First-principles data

According to HSE06 hybrid DFT, N_O-Ge_Al in alpha-aluminium oxide (R-3c, No. 167) (charge -1, spin 1/2, about C1 symmetry, nucleus: O with 3 Al at 1.82 to 1.98 Å and 1 Ge at 1.98 Å, 1.98 Å from the atom with the most spin, mean of 2 alike) (remark: this charge is never the stable one) has a ¹⁷O isotropic hyperfine coupling constant of -133 MHz, an anisotropic ¹⁷O hyperfine coupling constant b (A∥ = a + 2b) of -16.5 MHz, an e²qQ/h for ¹⁷O of 2.22 MHz, an asymmetry of the EFG tensor of 0.55, an integrated spin magnetization in the atom's Voronoi volume of 0.104 electrons and a s-orbital spin population in the atom's PAW sphere of 0.015 electrons.

According to PBEsol on HSE06 geometries, a Ta_Zr center in monoclinic zirconium oxide (P21/c, No. 14) (charge 0, spin 1/2, about C1 symmetry, nucleus: O with 1 Ta at 2.05 Å and 2 Zr at 2.05 to 2.17 Å, 2.05 Å from the atom with the most spin) has a ¹⁷O isotropic hyperfine coupling constant of 3.94 MHz, an anisotropic ¹⁷O hyperfine coupling constant b (A∥ = a + 2b) of -1.84 MHz, an e²qQ/h for ¹⁷O of -1.22 MHz and an integrated spin magnetization in the atom's Voronoi volume of 0.027 electrons.